DFT results

## tetragonal SrLa4 in I4/mmm
PBEsol results
elastic constant C33: 38.27 GPa
elastic constant C44: 19.23 GPa
Poisson's ratio (Hill average): 0.224
longitudinal speed of sound in a polycrystal: 2.687 km/s
transverse speed of sound in a polycrystal: 1.603 km/s
elastic Debye temperature: 159.0 K

## Ti3Ir in Fm-3m, (110) surface, 6.6 Å film
rev-vdW-DF2 results
remark: doubtful: it includes the strain energy of another functional's geometry
surface energy: 2.25 J/m²